Computed values

1. CdTe [P6422]: DFT-PBEsol density 6.559 g/cm³, mean distance to the nearest neighbour 2.838 Å, lattice constant a 4.527 Å, lattice constant c 10.27 Å, mean distance from the Cd site to its 4 nearest neighbours 2.838 Å [lab value: CdTe (F-43m): density 5.854 g/cm³ (single crystal, 293 K)]
2. FeAuSb4 [P2/m], -1.5% biaxial strain in the (001) plane: DFT-PBEsol density of states within about 0.2 eV of the Fermi level 0.437 states/eV per atom, energy relative to the unstrained cell 6.217 meV/atom, mean in-plane stress, positive in tension -3.055 GPa
3. LuYTl6 [P4/mmm]: DFT-r2SCAN volume 26.2 Å³ per atom
4. TaAl6 [C2/m]: DFT-r2SCAN density of states within about 0.2 eV of the Fermi level 0.442 states/eV per atom, shear modulus (Hill average) 48.10 GPa, Young's modulus (Hill average) 125.8 GPa, Poisson's ratio (Hill average) 0.307, longitudinal speed of sound in a polycrystal 5.885 km/s, transverse speed of sound in a polycrystal 3.103 km/s
5. In5AlN3As3 [P3m1], on the lattice of In5AlN3P3: DFT-PBEsol calculated band gap 0.00 eV
6. CoRu5Sn6 [C2/m], -2.4% biaxial strain in the (001) plane: DFT-PBEsol net magnetic moment 0.21 μB per atom
7. Ti3MoAlCo [Amm2]: DFT-PBEsol net magnetic moment 0.03 μB per atom
8. Li4Co7O16 [P21]: DFT-HSE06 calculated band gap 1.89 eV
9. MnSO4 [Cmcm], -3.6% biaxial strain in the (001) plane, other dimensions held: DFT-r2SCAN net magnetic moment 0.83 μB per atom
10. Co2Pt [P-3m1], +2% biaxial strain in the (0001) plane: r2SCAN-L net magnetic moment 1.30 μB per atom
11. C32H30O8S2 [P-1], at 1 GPa: v2-sregTM calculated smallest direct gap 0.755 eV
12. Sc4Rh8Zn2AlGa [I4/mmm]: DFT-r2SCAN volume 14.8 Å³ per atom
13. Ta3Al [P4/mmm], on the lattice of V3Al: DFT-r2SCAN elastic Debye temperature 388.2 K
14. Zn8Ge [I4/mmm]: PET-MAD-S 1.6 (machine-learned potential) (remark: doubtful: the cell is unstable against strain in DFT) elastic constant C11 86.06 GPa, elastic constant C12 88.71 GPa, elastic constant C13 42.22 GPa, elastic constant C33 126.9 GPa, elastic constant C44 -0.83 GPa
15. NbSn2Se6 [C2/m], at 1.5 GPa: TM calculated band gap 0.00 eV
16. SbIn3S4Te2 [Cm]: DFT-PBEsol mean electron effective mass 0.73 electron masses